{"compound": "SrCrO4", "space_group": "P2_1/c, No. 14", "system": "(001) surface plane, thickness t = 6.9 Å", "method": "PBEsol", "remark": "doubtful", "mean nearest-neighbor separation [Å]": 1.786, "distance between the top and bottom atomic planes of the slab [Å]": 6.493, "smallest interatomic separation [Å]": 1.612}
{"compound": "Ga5P2As3", "space_group": "R3m", "system": "(11-20) surface, 5.9 Å film", "method": "PBEsol", "mean nearest-neighbor separation [Å]": 2.390, "distance between the top and bottom atomic planes of the slab [Å]": 4.522, "smallest interatomic separation [Å]": 2.319}
{"compound": "Mn2SiGe", "space_group": "P21", "system": "(100) surface, 4.6 Å film", "method": "PBE", "mean nearest-neighbor separation [Å]": 2.411, "distance between the top and bottom atomic planes of the slab [Å]": 3.338, "smallest interatomic separation [Å]": 2.365}
{"compound": "AlGa5P6", "space_group": "Cm", "system": "(010) surface, 5.8 Å film", "method": "PBE", "mean nearest-neighbor separation [Å]": 2.360, "distance between the top and bottom atomic planes of the slab [Å]": 4.309, "smallest interatomic separation [Å]": 2.342}
{"compound": "ordered NbAs0.5P0.5", "space_group": "Imm2, No. 44", "system": "(010) surface plane, thickness t = 6.8 Å", "method": "PBEsol", "mean nearest-neighbor separation [Å]": 2.493, "distance between the top and bottom atomic planes of the slab [Å]": 5.542, "smallest interatomic separation [Å]": 2.451}
{"compound": "CrB-type ZrNi", "system": "(010) surface plane, thickness t = 14.8 Å", "method": "r2SCAN", "mean nearest-neighbor separation [Å]": 2.628, "distance between the top and bottom atomic planes of the slab [Å]": 12.67, "smallest interatomic separation [Å]": 2.587}
{"compound": "Pb5S4Se", "space_group": "I4/mmm", "system": "(100) surface, 4.2 Å film", "method": "LDA", "mean nearest-neighbor separation [Å]": 2.695, "distance between the top and bottom atomic planes of the slab [Å]": 2.439, "smallest interatomic separation [Å]": 2.675}
{"compound": "Mn3Ge", "space_group": "P63/mmc", "system": "(0001) surface, 6.3 Å film", "method": "PBE", "mean nearest-neighbor separation [Å]": 2.509, "distance between the top and bottom atomic planes of the slab [Å]": 4.523, "smallest interatomic separation [Å]": 2.481}
{"compound": "MgGeN2", "space_group": "R3m", "system": "(11-20) surface, 4.8 Å film", "method": "r2SCAN", "mean nearest-neighbor separation [Å]": 1.835, "distance between the top and bottom atomic planes of the slab [Å]": 3.534, "smallest interatomic separation [Å]": 1.725}
{"compound": "PtAu", "space_group": "R-3m, No. 166", "system": "(11-20) surface plane, thickness t = 4.2 Å", "method": "PBEsol", "mean nearest-neighbor separation [Å]": 2.703, "distance between the top and bottom atomic planes of the slab [Å]": 2.817, "smallest interatomic separation [Å]": 2.541}
{"compound": "MoCrAl", "space_group": "I4mm, No. 107", "system": "(110) surface plane, thickness t = 6.6 Å", "method": "PBE", "remark": "doubtful", "mean nearest-neighbor separation [Å]": 2.502, "distance between the top and bottom atomic planes of the slab [Å]": 4.695, "smallest interatomic separation [Å]": 2.416}
{"compound": "Pb3STe2", "space_group": "I4/mmm", "system": "(100) surface, 11.1 Å film", "method": "PBEsol", "mean nearest-neighbor separation [Å]": 2.984, "distance between the top and bottom atomic planes of the slab [Å]": 9.148, "smallest interatomic separation [Å]": 2.856}
{"compound": "Ti4HgPbC2", "space_group": "P-6m2, No. 187", "system": "(11-20) surface plane, thickness t = 7.8 Å", "method": "PBEsol", "mean nearest-neighbor separation [Å]": 2.257, "distance between the top and bottom atomic planes of the slab [Å]": 6.972, "smallest interatomic separation [Å]": 1.978}
{"compound": "SnGe2Se2Te", "space_group": "P3m1, No. 156", "system": "(11-20) surface plane, thickness t = 6.2 Å", "method": "PBE", "mean nearest-neighbor separation [Å]": 2.609, "distance between the top and bottom atomic planes of the slab [Å]": 4.259, "smallest interatomic separation [Å]": 2.358}
{"compound": "LaAu", "space_group": "Cmcm, No. 63", "system": "(010) surface plane, thickness t = 22.7 Å", "method": "PBEsol", "mean nearest-neighbor separation [Å]": 3.096, "distance between the top and bottom atomic planes of the slab [Å]": 20.08, "smallest interatomic separation [Å]": 3.027}
{"compound": "RhSn", "space_group": "P2_13, No. 198", "system": "(001) surface plane, thickness t = 10.3 Å", "method": "PBEsol", "mean nearest-neighbor separation [Å]": 2.645, "distance between the top and bottom atomic planes of the slab [Å]": 8.650, "smallest interatomic separation [Å]": 2.606}
{"compound": "In2Bi", "space_group": "P-6m2", "system": "(11-20) surface, 5.4 Å film", "method": "PBEsol", "mean nearest-neighbor separation [Å]": 3.170, "distance between the top and bottom atomic planes of the slab [Å]": 2.723, "smallest interatomic separation [Å]": 3.148}
{"compound": "CrTaO4", "space_group": "Cmmm, No. 65", "system": "(100) surface plane, thickness t = 9.8 Å", "method": "PBE", "mean nearest-neighbor separation [Å]": 1.925, "distance between the top and bottom atomic planes of the slab [Å]": 8.918, "smallest interatomic separation [Å]": 1.835}
{"compound": "ZnO", "system": "(10-10) surface plane, thickness t = 14.0 Å", "method": "PBEsol", "mean nearest-neighbor separation [Å]": 1.926, "distance between the top and bottom atomic planes of the slab [Å]": 12.12, "smallest interatomic separation [Å]": 1.841}
{"compound": "L10 PdAu", "space_group": "P4/mmm", "system": "(110) surface, 10.0 Å film", "method": "PBEsol", "mean nearest-neighbor separation [Å]": 2.796, "distance between the top and bottom atomic planes of the slab [Å]": 8.035, "smallest interatomic separation [Å]": 2.777}
{"compound": "ordered Zr0.8Ti0.2C", "space_group": "C2/m, No. 12", "system": "(100) surface plane, thickness t = 14.2 Å", "method": "PBE", "mean nearest-neighbor separation [Å]": 2.212, "distance between the top and bottom atomic planes of the slab [Å]": 12.96, "smallest interatomic separation [Å]": 1.995}
{"compound": "TaFeP", "space_group": "Pnma, No. 62", "system": "(001) surface plane, thickness t = 6.9 Å", "method": "PBEsol", "remark": "doubtful", "mean nearest-neighbor separation [Å]": 2.336, "distance between the top and bottom atomic planes of the slab [Å]": 5.622, "smallest interatomic separation [Å]": 2.224}
{"compound": "NiZnInBi", "space_group": "P3m1, No. 156", "system": "(11-20) surface plane, thickness t = 4.3 Å", "method": "PBEsol", "mean nearest-neighbor separation [Å]": 2.510, "distance between the top and bottom atomic planes of the slab [Å]": 2.994, "smallest interatomic separation [Å]": 2.478}
{"compound": "InSe", "space_group": "Pnnm", "system": "(001) surface, 8.3 Å film", "method": "PBEsol", "mean nearest-neighbor separation [Å]": 2.654, "distance between the top and bottom atomic planes of the slab [Å]": 10.79, "smallest interatomic separation [Å]": 2.654}
{"compound": "InAlO3", "space_group": "R3c, No. 161", "system": "(11-20) surface plane, thickness t = 7.7 Å", "method": "PBEsol", "mean nearest-neighbor separation [Å]": 1.910, "distance between the top and bottom atomic planes of the slab [Å]": 6.994, "smallest interatomic separation [Å]": 1.807}
{"compound": "InGaS2", "space_group": "P-3m1", "system": "sheet, 2 layers", "method": "PBE+D3(BJ)", "mean nearest-neighbor separation [Å]": 2.446, "thickness t measured between outermost atomic centres [Å]": 12.93, "average interlayer distance d [Å]": 7.872}
{"compound": "B1 HfC", "system": "(110) surface plane, thickness t = 9.7 Å", "method": "LDA", "mean nearest-neighbor separation [Å]": 2.200, "distance between the top and bottom atomic planes of the slab [Å]": 7.927, "smallest interatomic separation [Å]": 2.147}
{"compound": "VMnSi4", "space_group": "C2/m, No. 12", "system": "(100) surface plane, thickness t = 7.5 Å", "method": "PBEsol", "remark": "doubtful", "mean nearest-neighbor separation [Å]": 2.431, "distance between the top and bottom atomic planes of the slab [Å]": 6.295, "smallest interatomic separation [Å]": 2.349}
{"compound": "Bi-I", "system": "(11-20) surface plane, thickness t = 9.2 Å", "method": "PBE", "mean nearest-neighbor separation [Å]": 3.058, "distance between the top and bottom atomic planes of the slab [Å]": 6.702, "smallest interatomic separation [Å]": 3.054}
{"compound": "PdSeS", "space_group": "P2_1/c, No. 14", "system": "(001) surface plane, thickness t = 5.7 Å", "method": "PBEsol", "mean nearest-neighbor separation [Å]": 2.242, "distance between the top and bottom atomic planes of the slab [Å]": 4.697, "smallest interatomic separation [Å]": 2.034}
{"compound": "GaBAs2", "space_group": "P3m1", "system": "(11-20) surface, 7.4 Å film", "method": "PBE", "mean nearest-neighbor separation [Å]": 2.196, "distance between the top and bottom atomic planes of the slab [Å]": 6.852, "smallest interatomic separation [Å]": 1.994}
{"compound": "CoPtAl2", "space_group": "P4/mmm", "system": "(110) surface, 8.5 Å film", "method": "PBE", "mean nearest-neighbor separation [Å]": 2.491, "distance between the top and bottom atomic planes of the slab [Å]": 6.506, "smallest interatomic separation [Å]": 2.383}